Simulation summary

r2SCAN+rVV10 predicts that Y6PTe3Se2 in C2/m has an interband ε_2 at 3 eV of 3.5 and an interband ε_2 at 5 eV of 8.9.
r2SCAN gives Fe3Ni2Pt4 in C2/m an elastic modulus c46 of 1.3 GPa.
r2SCAN+rVV10 gives PuSnOSe2 in P4/nmm a Pu 6d orbital occupancy per atom of 1.4, an occupied Pu 6d band center relative to the Fermi level of -4.38 eV, a Pu 5f orbital occupancy per atom of 5.0, an occupied Pu 5f band center relative to the Fermi level of -1.66 eV, a Sn 5s orbital occupancy per atom of 1.7 and an occupied Sn 5s band center relative to the Fermi level of -6.41 eV.
r2SCAN+rVV10 gives Ba2Au2Bi intermetallic in Immm, No. 71 an elastic modulus c11 of 72.3 GPa, an elastic modulus c12 of 30.1 GPa, an elastic modulus c13 of 38.8 GPa, an elastic modulus c22 of 64.1 GPa, an elastic modulus c23 of 31.5 GPa and an elastic modulus c33 of 68.1 GPa.
r2SCAN+U+rVV10 gives vanadium tungsten iodide (V2WI12) in C2/m, No. 12 a local magnetic moment on V of 2.02 Bohr magnetons and a local magnetic moment on W of 1.54 Bohr magnetons.
r2SCAN+rVV10 predicts that C15H10ClFO in P-1 has a Cl 3p orbital occupancy per atom of 5.1, a mean energy of the filled chlorine 3p states measured from the valence band edge of -3.28 eV, a F 2p orbital occupancy per atom of 5.3 and a mean energy of the filled fluorine 2p states measured from the valence band edge of -6.06 eV.
r2SCAN gives Sr2CaZn9 intermetallic in R-3m, No. 166 a plasma frequency of 4.82 eV, an rms Fermi velocity ⟨v_F²⟩^(1/2) of 6.87 ×10⁵ m/s, a bulk resistivity × electron mean free path of 15.6 ×10⁻¹⁶ Ω m², an ω_p,min of 4.44 eV, a largest principal plasma frequency of 5.00 eV and a ρλ product along the best axis of 14.7 ×10⁻¹⁶ Ω m².
r2SCAN+rVV10 gives C9H8N2O in P-1 an electric field gradient (EFG) V_zz at oxygen nuclei of -17.0 ×10²¹ V/m², a η of the EFG at O of 0.13, an absolute value of the nuclear quadrupole coupling constant of oxygen of 10.5 MHz and a highest ν_NQR(O) of 3.15 MHz.